| Formula | Functional | Result |
|---|---|---|
| rhombohedral MgCN2(01-12) on SiO2(101) [P41212], coincidence cell 2 | r²SCAN+rVV10 | smallest cross-interface atomic separation 1.76 Å |
| fcc Pt(111) on orthorhombic FeP2(010), coincidence cell 3 | r²SCAN+rVV10 | smallest cross-interface atomic separation 2.38 Å; dipole-induced potential shift at the interface 0.549 eV |
| Fm-3m YSb(100) on R3m KNO3(11-20) | r²SCAN+rVV10 | smallest cross-interface atomic separation 2.39 Å; dipole-induced potential shift at the interface 1.00 eV |
| P63/mmc Ti2AlN(0001) on Fm-3m ThO2(111) | r²SCAN+rVV10 | smallest cross-interface atomic separation 2.13 Å; dipole-induced potential shift at the interface 2.88 eV |
| Im-3m Fe(100) on Pnma CaZrO3(010) | r²SCAN+rVV10 | smallest cross-interface atomic separation 1.93 Å; dipole-induced potential shift at the interface 0.742 eV |
| fcc Al(111) on monoclinic BiSe2(100) | r²SCAN+rVV10 | smallest cross-interface atomic separation 2.41 Å; dipole-induced potential shift at the interface -1.02 eV |
| hexagonal NbN(10-10) on hexagonal perovskite Ba5Nb4O15(0001) | r²SCAN+rVV10 | smallest cross-interface atomic separation 3.00 Å; dipole-induced potential shift at the interface 0.645 eV |
| cubic BaTe(100) on cubic Ag2O(100) | r²SCAN+rVV10 | smallest cross-interface atomic separation 2.53 Å; dipole-induced potential shift at the interface -0.165 eV |
| fcc Ni(110) on hexagonal NaO(10-10) | r²SCAN+rVV10 | smallest cross-interface atomic separation 1.81 Å; dipole-induced potential shift at the interface 2.89 eV |
| cubic TiPtGe(110) on cubic Ge(100), coincidence cell 2 | r²SCAN+rVV10 | smallest cross-interface atomic separation 2.41 Å; dipole-induced potential shift at the interface -0.492 eV |
| hexagonal NbB2(10-11) on orthorhombic PdSe2(001) | r²SCAN+rVV10 | smallest cross-interface atomic separation 2.02 Å; dipole-induced potential shift at the interface -0.455 eV |
| P-6m2 ZrTe(10-11) on Cmcm Ta3N5(001) | r²SCAN+rVV10 | smallest cross-interface atomic separation 2.19 Å; dipole-induced potential shift at the interface -0.0541 eV |
| orthorhombic Ta5B6(010) on orthorhombic VB(001) | r²SCAN+rVV10 | smallest cross-interface atomic separation 1.71 Å |
| tetragonal InBi(001) on cubic YN(100) | r²SCAN+rVV10 | smallest cross-interface atomic separation 2.82 Å; dipole-induced potential shift at the interface 1.29 eV |
| fcc Cu(110) on orthorhombic Rh2S3(010) | r²SCAN+rVV10 | smallest cross-interface atomic separation 2.19 Å; dipole-induced potential shift at the interface -1.01 eV |
| tetragonal TiAlN2(001) [rock salt (100)] on tetragonal BaTiO3(100) | r²SCAN+rVV10 | smallest cross-interface atomic separation 1.97 Å; dipole-induced potential shift at the interface -2.79 eV |
| I4/m Nb5Te4(100) on Fd-3m Y2Ti2O7(110) | r²SCAN+rVV10 | smallest cross-interface atomic separation 2.14 Å; dipole-induced potential shift at the interface 0.996 eV |
| hexagonal Ta2AlC(0001) on cubic ZnS(110) | r²SCAN+rVV10 | smallest cross-interface atomic separation 2.50 Å; dipole-induced potential shift at the interface 1.24 eV |
| Chevrel-phase Mo3Te4(11-20) on orthorhombic Sb2Se3(100) | r²SCAN+rVV10 | smallest cross-interface atomic separation 2.81 Å; dipole-induced potential shift at the interface 0.471 eV |
| tetragonal Nb5Te4(110) on TaN(11-20) [P-62m] | r²SCAN+rVV10 | smallest cross-interface atomic separation 2.09 Å |
| I-42m Cu2CdGeTe4(103) on Fd-3m Si(100), fit 2 | r²SCAN+rVV10 | smallest cross-interface atomic separation 2.28 Å; dipole-induced potential shift at the interface 0.258 eV |
| I4/mmm TiAl3(101) on Fm-3m HfO2(111), fit 2 | r²SCAN+rVV10 | smallest cross-interface atomic separation 1.87 Å; dipole-induced potential shift at the interface 0.955 eV |
| Fm-3m TiN(100) on I4/mmm Cs2HgO2(001) | r²SCAN+rVV10 | smallest cross-interface atomic separation 1.69 Å; dipole-induced potential shift at the interface 0.0601 eV |
| P213 CoSi(100) on Imma Zn2SnO4(001) [spinel (100)] | r²SCAN+rVV10 | smallest cross-interface atomic separation 1.73 Å |